Computed values

Mo migration along the Ti-terminated Rh(111)/TiN(111) coincidence interface (coincidence-site match of 16:13 surface cells, θ = 13.9°, TiN strain -0.4%, -0.4%) was studied in r2SCAN (remark: this method missed its lab check; an idealized interface; metastable, as the host can rebuild around the defect), where its energy of substitutional Mo paired with an Rh-site vacancy, relative to the lowest-energy Mo state there equals 1.27 eV.